Relaxed structures from a DFT study of these cases:
- solid Pr(phen)(S2CNEt2)3; molecular crystal
- gaseous Pr(phen)(S2CNEt2)3

They can include metastable forms, forms that only their symmetry keeps from distorting, and reference structures, such as a clean host or a free molecule. Many lattices were held, and may come from another functional.

The crystal (PrC27H38N5S6), relaxed in rev-vdW-DF2 with the lattice free:
{"group": "P2_1/c", "cell": {"a": 16.731, "b": 10.708, "c": 18.438, "beta": 97.85}, "sites": [["C", "4e", 0.0039, 0.1272, 0.6467], ["C", "4e", 0.011, 0.6914, 0.7825], ["C", "4e", 0.0161, 0.1984, 0.9658], ["C", "4e", 0.0478, 0.24, 0.4106], ["C", "4e", 0.0694, 0.1432, 0.0222], ["C", "4e", 0.1323, 0.2357, 0.4112], ["C", "4e", 0.1328, 0.5688, 0.2681], ["C", "4e", 0.1342, 0.682, 0.3184], ["C", "4e", 0.1409, 0.6309, 0.7417], ["C", "4e", 0.1429, 0.5365, 0.0344], ["C", "4e", 0.1682, 0.1736, 0.3552], ["C", "4e", 0.1817, 0.2038, 0.9699], ["C", "4e", 0.1984, 0.5889, 0.9826], ["C", "4e", 0.2499, 0.1732, 0.356], ["C", "4e", 0.2679, 0.2018, 0.9699], ["C", "4e", 0.2758, 0.7341, 0.5421], ["C", "4e", 0.3014, 0.2369, 0.4124], ["C", "4e", 0.3411, 0.5597, 0.0372], ["C", "4e", 0.3498, 0.2216, 0.7092], ["C", "4e", 0.3522, 0.5402, 0.3161], ["C", "4e", 0.3629, 0.5051, 0.2376], ["C", "4e", 0.3858, 0.2433, 0.4127], ["C", "4e", 0.389, 0.5614, 0.9724], ["C", "4e", 0.3944, 0.134, 0.0222], ["C", "4e", 0.4325, 0.1913, 0.9675], ["C", "4e", 0.4738, 0.6252, 0.8151], ["C", "4e", 0.4833, 0.1329, 0.7527], ["H", "4e", 0.0083, 0.1954, 0.3658], ["H", "4e", 0.015, 0.1369, 0.7655], ["H", "4e", 0.017, 0.2151, 0.2213], ["H", "4e", 0.0223, 0.5326, 0.8568], ["H", "4e", 0.0232, 0.68, 0.9018], ["H", "4e", 0.0458, 0.0935, 0.0667], ["H", "4e", 0.049, 0.6914, 0.5336], ["H", "4e", 0.0692, 0.1196, 0.6446], ["H", "4e", 0.0703, 0.5475, 0.2443], ["H", "4e", 0.0881, 0.0035, 0.503], ["H", "4e", 0.0996, 0.6631, 0.3639], ["H", "4e", 0.1249, 0.6111, 0.0701], ["H", "4e", 0.1293, 0.1266, 0.3109], ["H", "4e", 0.1575, 0.0139, 0.799], ["H", "4e", 0.1675, 0.6609, 0.9467], ["H", "4e", 0.1691, 0.5859, 0.2236], ["H", "4e", 0.1735, 0.0374, 0.5695], ["H", "4e", 0.1962, 0.7054, 0.3424], ["H", "4e", 0.2179, 0.515, 0.9475], ["H", "4e", 0.2776, 0.125, 0.3134], ["H", "4e", 0.3052, 0.5108, 0.2014], ["H", "4e", 0.3078, 0.0213, 0.8369], ["H", "4e", 0.3178, 0.0344, 0.5467], ["H", "4e", 0.3306, 0.6372, 0.3171], ["H", "4e", 0.3498, 0.5413, 0.9207], ["H", "4e", 0.3789, 0.5899, 0.0877], ["H", "4e", 0.4057, 0.5699, 0.2165], ["H", "4e", 0.408, 0.63, 0.7995], ["H", "4e", 0.4095, 0.5333, 0.3532], ["H", "4e", 0.4123, 0.1971, 0.3686], ["H", "4e", 0.4164, 0.6539, 0.9673], ["H", "4e", 0.4295, 0.082, 0.0666], ["H", "4e", 0.4371, 0.0092, 0.4797], ["H", "4e", 0.4878, 0.5363, 0.8443], ["H", "4e", 0.4928, 0.7031, 0.8525], ["H", "4e", 0.4976, 0.556, 0.7092], ["H", "4e", 0.4976, 0.2213, 0.782], ["H", "4e", 0.4978, 0.1828, 0.9684], ["N", "4e", 0.0976, 0.708, 0.779], ["N", "4e", 0.1495, 0.1456, 0.0251], ["N", "4e", 0.2716, 0.6442, 0.0234], ["N", "4e", 0.315, 0.1391, 0.024], ["N", "4e", 0.3953, 0.1221, 0.733], ["Pr", "4e", 0.2477, 0.0324, 0.1288], ["S", "4e", 0.0951, 0.5067, 0.6917], ["S", "4e", 0.1949, 0.6373, 0.5133], ["S", "4e", 0.2425, 0.6563, 0.7423], ["S", "4e", 0.2488, 0.2059, 0.6762], ["S", "4e", 0.3596, 0.6722, 0.5945], ["S", "4e", 0.3937, 0.1315, 0.2133]]}

A free molecule (27 C, 38 H, 5 N, 1 Pr and 6 S atoms), relaxed in rev-vdW-DF2:
77
pbc="F F F"
H 5.103 0.72 4.587
H 5.096 2.969 3.541
H 4.145 -1.573 4.751
H 4.131 4.565 1.897
H 2.451 -3.25 3.945
H 2.453 5.016 0.076
H 0.872 -2.585 2.115
H 0.919 3.17 -0.635
H 4.156 -5.246 0.186
H 2.901 -6.466 -0.15
H 2.454 -4.924 0.63
H 4.414 -3.689 -3.937
H 5.746 -2.548 -3.623
H 4.068 -1.949 -3.726
H -0.858 1.616 -5.495
H -1.322 3.113 -6.349
H -2.497 1.784 -6.186
H -4.696 2.296 -1.596
H -6.028 2.257 -2.785
H -4.808 3.554 -2.861
H -3.786 -2.111 3.938
H -5.529 -2.382 3.672
H -4.98 -0.933 4.553
H -3.797 2.473 0.899
H -4.983 3.317 1.939
H -5.442 1.81 1.103
H 1.792 -4.888 -1.775
H 3.467 -5.239 -2.267
H 5.183 -3.789 -1.513
H 4.805 -2.057 -1.34
H -1.325 3.44 -3.853
H -2.961 3.655 -4.524
H -4.259 0.545 -3.321
H -4.383 1.76 -4.618
H -4.396 -1.551 1.578
H -5.616 -0.385 2.15
H -3.298 2.06 3.316
H -4.928 1.382 3.556
S 0.63 -2.87 -0.783
S 2.653 -0.718 -1.275
S -0.205 1.634 -2.463
S -2.562 0.092 -1.48
S -1.232 1.292 2.054
S -1.854 -1.589 1.565
C 4.399 0.962 3.788
C 4.396 2.198 3.212
C 3.44 -1.33 3.951
C 3.435 3.792 1.562
C 2.513 -2.251 3.51
C 2.517 4.042 0.563
C 3.475 -0.046 3.366
C 3.473 2.518 2.167
C 2.229 -2.384 -1.217
C -1.894 1.268 -2.537
C -2.358 -0.021 2.062
C 1.625 -1.885 2.484
C 1.651 3.01 0.163
C 2.545 0.232 2.326
C 2.55 1.536 1.707
N 3.157 -3.327 -1.512
N -2.678 1.905 -3.438
N -3.641 0.199 2.428
N 1.641 -0.688 1.902
N 1.664 1.793 0.706
C 3.109 -5.385 -0.123
C 4.698 -2.781 -3.382
C -1.682 2.32 -5.676
C -4.96 2.485 -2.646
C -4.742 -1.614 3.721
C -4.618 2.33 1.616
C 2.846 -4.76 -1.492
C 4.533 -2.977 -1.876
C -2.154 2.923 -4.354
C -4.109 1.607 -3.562
C -4.653 -0.862 2.395
C -4.121 1.529 2.818
Pr 0.024 -0.118 -0.125

A free molecule (27 C, 38 H, 5 N, 1 Pr and 6 S atoms), relaxed in rev-vdW-DF2:
77
pbc="F F F"
H -4.248 -5.243 -0.486
H -3.157 -5.75 1.683
H -4.501 -3.748 -2.461
H -1.532 -5.135 3.459
H -3.793 -1.66 -3.674
H 0.209 -3.53 4.311
H -2.002 -0.226 -2.662
H 0.816 -1.55 2.906
H 2.321 -0.847 -5.568
H 1.392 -1.259 -7.035
H 2.332 -2.519 -6.197
H -0.589 -4.285 -2.369
H -0.169 -5.703 -3.37
H -1.113 -4.365 -4.078
H 6.504 0.688 3.327
H 6.383 2.043 2.176
H 5.625 0.472 1.788
H 1.891 4.332 3.042
H 3.133 5.608 3.176
H 3.166 4.217 4.29
H -3.72 4.256 -1.132
H -3.392 6.007 -1.03
H -4.258 5.187 0.295
H -0.557 3.189 3.239
H -1.533 4.19 4.357
H -0.727 4.943 2.954
H -0.154 -2.69 -5.668
H -0.108 -1.026 -5.026
H 1.798 -4.153 -3.057
H 1.342 -4.276 -4.774
H 4.01 0.744 3.674
H 4.749 2.305 4.112
H 3.588 4.078 1.229
H 4.895 3.976 2.436
H -1.325 4.653 -0.531
H -1.82 5.609 0.889
H -3.004 2.856 2.818
H -3.205 4.6 2.513
S 0.888 0.042 -2.952
S 1.483 -2.363 -1.275
S 2.583 -0.052 1.727
S 1.68 2.537 0.554
S -1.838 0.967 1.579
S -1.418 2.181 -1.118
C -3.474 -4.585 -0.083
C -2.874 -4.864 1.109
C -3.724 -3.093 -2.059
C -1.243 -4.252 2.884
C -3.336 -1.95 -2.727
C -0.287 -3.375 3.353
C -3.111 -3.421 -0.831
C -1.865 -4.001 1.642
C 1.07 -1.666 -2.794
C 2.716 1.667 1.612
C -1.848 2.35 0.54
C -2.332 -1.141 -2.165
C 0.056 -2.261 2.568
C -2.101 -2.547 -0.341
C -1.462 -2.844 0.919
N 0.861 -2.468 -3.867
N 3.646 2.317 2.35
N -2.16 3.565 1.043
N -1.726 -1.429 -1.015
N -0.5 -2.001 1.385
C 1.709 -1.625 -6.047
C -0.297 -4.61 -3.379
C 5.842 1.182 2.598
C 2.952 4.525 3.254
C -3.453 5.074 -0.448
C -1.251 4.039 3.303
C 0.489 -1.936 -5.182
C 1.007 -3.925 -3.785
C 4.544 1.617 3.274
C 3.828 3.769 2.256
C -2.114 4.781 0.223
C -2.493 3.76 2.458
Pr 0.303 0.048 -0.116
